Computed values

diamond cubic Si in Fd-3m, Ta at an interstitial site (Ta_i), charge +2, 3 unpaired electrons; PBEsol; shortest Ta–Si distance around Ta (×4) 2.49 Å; longitudinal force constant Φ_L(Ta–Si) for the 4 Si atoms nearest to Ta 7.7 eV/Å²; Ta–Si distance (5th to 10th nearest Si atoms) 2.77 Å; bond-stretching force constant k between Ta and its 5th through 10th closest Si atoms 3.1 eV/Å²